DFT results

With DFT (PBEsol), we obtain for a (001)-oriented surface of Ag8 Au2 Zn1 (space group C2/m, #12) (12.3 Å film) a calculated electronic band gap of 0.00 eV. Calculations on a (10-11)-oriented surface of beta-thorium disilicide (10.7 Å film) with HISS yield a calculated electronic band gap of 0.00 eV. Experiment gives bulk ThSi2 (β, P6/mmm) a band gap of 0 eV (a metal, no gap). With HSE06 hybrid DFT, we obtain for Ca1 Si2 Sr1 Zn2 (space group P-3m1, #164) an electronic DOS in a window of about ±0.4 eV centered on the Fermi energy of 0.176 states/eV per atom. With r²SCAN+SOC, we obtain for a neutral Ta vacancy (5-fold site) in Ta2TiC2Si (space group I4mm) (30-atom cell, from the pure elements) a ΔE$_f$ of 7.58 eV.